Q: What does WC give for SnPbSSe (R3m) (+2.4% biaxial strain in the (0001) plane)?
A: The theoretical band-gap energy is 0.00 eV.

Task: estimate the DFT-PBEsol result for ferroelectric LiNbO3 (R3c) (+1% biaxial strain in the (0001) plane).
Answer: elastic strain energy 1.147 meV atom⁻¹ and average of the two in-plane principal stresses (tension taken as positive) 2.122 GPa

Task: estimate the DFT-HSE06 result for Al4NP2Sb (P-4m2) (-0.8% biaxial strain in the (110) plane).
Answer: lowest q = 0 optical phonon frequency ν_opt (minus sign if imaginary) 67.62 cm⁻¹

Q: What does DFT (LDA) give for ordered In0.5Ga0.5Sb (P3m1)?
A: The formation enthalpy is -0.08 eV atom⁻¹.

Q: What does DFT-HSE06 give for TiNb2V intermetallic (F-43m)?
A: The formation enthalpy is 0.13 eV atom⁻¹.

Task: estimate the MACE-MPA-0 (machine-learned potential) result for the lanthanum nickel zinc germanide La2Ni4ZnGe3 (P-4m2) (on the lattice of La2Rh4ZnGe3) (remark: without LO-TO splitting).
Answer: ω_max(Γ) 168 cm⁻¹

Q: What does DFT-PBEsol give for Y4Au3Cd intermetallic (P4/mmm)?
A: The atomic volume is 23.0 Å³/atom.

Q: What does DFT-r2SCAN give for Ni4Ru2PtIrSi4 (I4mm)?
A: The spin polarization near EF is -27.88 % and the maximum site-projected spin moment is 0.824 μ_B.

Q: What does DFT-r2SCAN give for the cobalt rhodium arsenide Co3RhAs4 (Pm)?
A: The ρ_calc is 8.734 g/cm^3, the ⟨dNN⟩ is 2.323 Å, the unit-cell parameter a is 5.383 Å, the cell parameter along the b axis is 3.482 Å, the c-axis lattice parameter is 5.878 Å and the conventional unit cell angle β is 90.26 deg.

Q: What does DFT-r2SCAN give for the yttrium silver gold telluride Y4Ag3AuTe2 (Imm2)?
A: The bulk modulus B0 is 64 GPa.

Task: estimate the PET-OMAD-S (machine-learned potential) result for Ti5Rh3 intermetallic (Im-3m) (remark: without LO-TO splitting).
Answer: ω_max(Γ) 282 cm⁻¹

Task: estimate the DFT-r2SCAN result for Ti3Ru intermetallic (Immm) (on the lattice of Zr3Ru).
Answer: lowest q = 0 optical phonon frequency ν_opt (minus sign if imaginary) 66.38 cm⁻¹